{"formula": "Al on the Ti site at the (101) twin boundary in C54 TiSi2", "case": "preferred site, 1 solute/0.80 nm², shortest axis a and longest c", "xc": "DFT-r2SCAN", "closest Al-Si separation at the solute atom [Å]": 2.53, "closest Al-Ti separation at the solute atom [Å]": 3.10, "net atomic charge of the Al solute (Bader) [e]": 1.87, "V_Voronoi of the Al solute [Å3]": 14.7}